DFT results

r²SCAN gives Mn2Ni3Ge (P4/mmm) a strain at the best match to Si(001) that keeps its symmetry of 0.6 %, a smallest cell that fits Si(001) within 2% of 15 Å², a strain at the best simple match to Si(001) that keeps its symmetry of 0.6 % and a strain at the best simple match to Si(001) of 0.6 %.
r²SCAN predicts that BeAl2O4 (Fd-3m) has a strain at the best match to Si(001) that keeps its symmetry of 0.1 %, a smallest cell that fits Si(001) within 2% of 30 Å², a strain at the best simple match to Si(001) that keeps its symmetry of 0.1 % and a strain at the best simple match to Si(001) of 0.1 %.
r²SCAN gives BaSrAl2O5 (P4/mmm) a strain at the best match to Si(001) that keeps its symmetry of 1.0 %, a smallest cell that fits Si(001) within 2% of 15 Å², a strain at the best simple match to Si(001) that keeps its symmetry of 1.0 % and a strain at the best simple match to Si(001) of 1.0 %.
r²SCAN predicts that Mn2Co3Ni2Ga (P4mm) has a strain at the best match to Si(001) that keeps its symmetry of 5.3 %, a smallest cell that fits Si(001) within 2% of 133 Å², a strain at the best simple match to Si(001) that keeps its symmetry of 5.3 % and a strain at the best simple match to Si(001) of 5.3 %.
r2SCAN+rVV10 predicts that Ca9Sb2As4O2 (I4/m) has a strain at the best match to Si(001) that keeps its symmetry of 0.0 %, a smallest cell that fits Si(001) within 2% of 59 Å² and a strain at the best simple match to Si(001) of 0.0 %.
r2SCAN+rVV10 predicts that KBa4Sb3O (I4/mcm) has a strain at the best match to Si(001) that keeps its symmetry of 13.0 % and a strain at the best simple match to Si(001) of 13.0 %.